When Ru substituting for Sb (site 2 of 2) in GeSb2Te4 (R3m) (1 in 8) is calculated with HSE06 (remark: doubtful), the net spin moment of the cell is 0.250 μB and the largest spin moment on one atom is 0.060 μB. When Fe<sub>Ir</sub> (site 1 of 2) in tetragonal Sc<sub>4</sub>Ir<sub>3</sub>Ni intermetallic (I4/mmm) (1-in-12 replacement) is calculated with r²SCAN, the substitution energy is 2.6 eV.